Rb2CF6 (P-421m, #113) | mTASK | computed difference between the minimum direct gap and the fundamental gap in mTASK 0.05 eV